[DFT-r2SCAN] Co2 Ni2 Pd1 Pt5 (space group P2/m): frequency of the lowest Γ-point optical mode (negative values denote imaginary frequencies) = 48.74 cm-1
[SevenNet-l3i5 (machine-learned potential)] Au2 Ba1 Ge1 (space group P6_3/mmc): frequency of the lowest Γ-point optical mode (negative values denote imaginary frequencies) = 28.77 cm-1
[MACE-MPA-0 (machine-learned potential)] F4 K2 O2 Ru1 (space group C2/m): frequency of the lowest Γ-point optical mode (negative values denote imaginary frequencies) = 61.02 cm-1
[Stillinger-Weber (force field)] Hg3 S6 Se2 Zn5 (space group P3m1): frequency of the lowest Γ-point optical mode (negative values denote imaginary frequencies) = 22.70 cm-1
[PET-OMat-S (machine-learned potential)] CdS2O7 (space group P-1): frequency of the lowest Γ-point optical mode (negative values denote imaginary frequencies) = 55.21 cm-1
[rev-vdW-DF2] Ga1 Li2 Rh1 (space group F-43m), (001)-plane biaxial strain: +1.2%: frequency of the lowest Γ-point optical mode (negative values denote imaginary frequencies) = 175.0 cm-1
[DFT-PBEsol] RhPdBi (space group P4/nmm): frequency of the lowest Γ-point optical mode (negative values denote imaginary frequencies) = 64.08 cm-1
[SevenNet-l3i5+D3(BJ) (machine-learned potential)] Ag1 I1 O2 Sr2 (space group R-3m): frequency of the lowest Γ-point optical mode (negative values denote imaginary frequencies) = 48.06 cm-1
[MACE-MPA-0 (machine-learned potential)] Ba2 Ru1 S6 Sr1 (space group I4/m): frequency of the lowest Γ-point optical mode (negative values denote imaginary frequencies) = -54.32 cm-1
[MACE-MPA-0 (machine-learned potential)] Be1 Hg1 Mg1 S3 (space group Imm2): frequency of the lowest Γ-point optical mode (negative values denote imaginary frequencies) = 45.36 cm-1
[SevenNet-l3i5+D3(BJ) (machine-learned potential)] Ag1 Ba1 Na1 Se2 (space group Cmme): frequency of the lowest Γ-point optical mode (negative values denote imaginary frequencies) = -115.7 cm-1
[MACE-MPA-0 (machine-learned potential)] Ag1 Cu4 In3 (space group P3m1): frequency of the lowest Γ-point optical mode (negative values denote imaginary frequencies) = 17.56 cm-1
[DFT-PBEsol] Mg4SSeTe2 (space group P-4m2): frequency of the lowest Γ-point optical mode (negative values denote imaginary frequencies) = 42.91 cm-1
[PET-OMat-S (machine-learned potential)] Cd3 Nb4 (space group I4/mmm): frequency of the lowest Γ-point optical mode (negative values denote imaginary frequencies) = 63.76 cm-1
[DFT-PBEsol] Hg3 Ru2 Y1 (space group P6/mmm): frequency of the lowest Γ-point optical mode (negative values denote imaginary frequencies) = -47.03 cm-1
[MACE-MPA-0 (machine-learned potential)] Cd1 Mn2 Ti1 (space group P4/mmm): frequency of the lowest Γ-point optical mode (negative values denote imaginary frequencies) = 100.7 cm-1
[DFT (LDA)] tetragonal CHN (space group I4mm) (remark: doubtful: it relaxed to a cell whose proportions differ from the given one's by over 8%): frequency of the lowest Γ-point optical mode (negative values denote imaginary frequencies) = 271.4 cm-1
[PET-OMAD-S (machine-learned potential)] Al1 As7 In6 (space group R3m): frequency of the lowest Γ-point optical mode (negative values denote imaginary frequencies) = 24.42 cm-1
[WC] Si1 Sn1 (space group P6_3mc), (0001)-plane biaxial strain: +1%: frequency of the lowest Γ-point optical mode (negative values denote imaginary frequencies) = 45.27 cm-1
[rVV10] C9H4ClN3S2 (space group P2_1/c): frequency of the lowest Γ-point optical mode (negative values denote imaginary frequencies) = 25.09 cm-1
[r²SCAN+rVV10] Ag2 Au5 Ni1 (space group I4/mmm): frequency of the lowest Γ-point optical mode (negative values denote imaginary frequencies) = 58.88 cm-1
[DFT-PBEsol] Cd1 Li4 N2 (space group C2/m) (remark: doubtful: it relaxed to a cell whose proportions differ from the given one's by over 8%): frequency of the lowest Γ-point optical mode (negative values denote imaginary frequencies) = 155.2 cm-1, mean high-frequency relative permittivity = 6.847, strong-absorption onset (α = 10 μm⁻¹) = 1.960 eV, reflectance (589 nm) = 32.39 %, index of refraction at 589 nm = 3.485, extinction coefficient at 589 nm = 0.710
[PET-OMat-S (machine-learned potential)] Bi1 Co1 Ti1 (space group F-43m): frequency of the lowest Γ-point optical mode (negative values denote imaginary frequencies) = 201.2 cm-1
[DFT (LDA)] MnFe2PtNi4 (space group P4/mmm): frequency of the lowest Γ-point optical mode (negative values denote imaginary frequencies) = 126.4 cm-1
[DFT-PBEsol] MgCd2Sn2Te5 (space group R-3m): frequency of the lowest Γ-point optical mode (negative values denote imaginary frequencies) = 33.85 cm-1
[DFT-PBEsol] Ca2 Ga3 La1 Pd1 Pt2 (space group Amm2): frequency of the lowest Γ-point optical mode (negative values denote imaginary frequencies) = 56.44 cm-1
[DFT-PBEsol] Ag1 Ni3 (space group Pm-3m): frequency of the lowest Γ-point optical mode (negative values denote imaginary frequencies) = 144.7 cm-1
[EAM (force field)] Cu6 Ti2 W1 (space group P6/mmm): frequency of the lowest Γ-point optical mode (negative values denote imaginary frequencies) = -46.17 cm-1
[MACE-MPA-0 (machine-learned potential)] Co3 Fe1 Pd3 (space group R3m): frequency of the lowest Γ-point optical mode (negative values denote imaginary frequencies) = 52.54 cm-1
[optPBE-vdW] Al1 Mo2 W1 (space group P4/mmm): frequency of the lowest Γ-point optical mode (negative values denote imaginary frequencies) = 131.5 cm-1
[SevenNet-0 (machine-learned potential)] Co3 Fe1 Ti4 (space group P4/mmm): frequency of the lowest Γ-point optical mode (negative values denote imaginary frequencies) = 72.86 cm-1
[rVV10] C4H8N10O8 (space group P-1), under 2 GPa pressure: frequency of the lowest Γ-point optical mode (negative values denote imaginary frequencies) = 57.32 cm-1